compound	symmetry	system	functional	result
rhombohedral At2FLa	R3m, rhombohedral	-	HSE06+D3	volume 33 Å³/atom
tetragonal CNTi2W2	I-4m2, tetragonal	(100) surface plane, 8.4 Å thick layer	r²SCAN	density of states N(E) averaged over approximately EF ± 0.2 eV 0.692 states/eV per atom
monoclinic FePd2Pt2	Cm, monoclinic	-	r²SCAN+rVV10	magnetic moment 0.9 μB per atom
rhombohedral Nb2S8TaW	R3m, rhombohedral	neutral vacant sulfur site (site 6 of 8), supercell of 36 atoms	r²SCAN+D3(BJ)	average outward relaxation of the first-neighbor shell around the defect 0.197 Å; maximum host-atom displacement 0.487 Å